Hf₃FeN (Cmcm), Al incorporated on the Fe sublattice, 1 in 6 | SCAN+rVV10 (remark: doubtful: it includes the strain energy of another functional's geometry) | substitution energy: 0.06 eV
TaW₂S₅Se (Cm), P incorporated on the S sublattice (site 3 of 3), 5% P | r²SCAN+D3(BJ) | density of states within about 0.4 eV of the Fermi level: 0.386 states/eV per atom
Ti₂Al₃ (Fmmm) | r²SCAN | volume: 16.0 Å³/atom
In₃GaTe₃Se, isolated sheet | vdW-DF-cx (remark: doubtful: it includes the strain energy of another functional's geometry) | energy of mixing from In3GaSe4 and In3GaTe4 as such sheets: 20.58 meV/atom
K₃H₂F (P-3m1) | HISS | computed band gap: 5.18 eV
Sc2Pt4AlSi (Amm2), (010) surface, 3.5 Å film | PBEsol (remark: doubtful) | density of states within about 0.2 eV of the Fermi level: 0.515 states/eV per atom
V₃Ga₂ (P4/mbm) | r²SCAN | formation energy: -0.18 eV/atom
Nb₂Au, (100)-cut slab, about 8 Å thick, with W for the outermost Nb | TM | computed band gap: 0.00 eV
Mg₂MnCl₆, neutral Mn-on-Mg antisite in a sheet, 27-atom cell | HSE06 | electron affinity: 2.93 eV
Rb₂CaBr₄(110) slab (C2/m), 8.2 Å film | HSE06 | mean distance to the nearest neighbour: 2.970 Å | distance between the film's outermost nuclei: 7.159 Å | shortest distance between two atoms: 2.802 Å
Pt₅S₅Se₄Te (P3m1), neutral Pt-on-Se antisite (site 3 of 4), 45-atom cell, from the pure elements | SevenNet-0 (machine-learned potential) (remark: doubtful: it includes the strain energy of another functional's geometry) | formation energy: 0.98 eV
FeCuPt₃Pd₄ (Fmm2) | r²SCAN | mean distance from Cu to its 12 nearest neighbours: 2.710 Å